How well do first-principles methods describe alpha-cristobalite GeO2 (P41212)?

Lattice constant c
- calculated, HSE: 7.224 Å
- calculated, GGA-PBEsol: 7.185 Å
- calculated, r²SCAN: 7.113 Å
- calculated, GGA-PBE: 7.305 Å
- expt.: 7.06 Å (α-cristobalite type)

Lattice constant a
- calculated, HSE: 5.094 Å
- calculated, GGA-PBEsol: 4.981 Å
- calculated, GGA-PBE: 5.094 Å
- calculated, r²SCAN: 4.983 Å
- expt.: 4.99 Å (α-cristobalite type)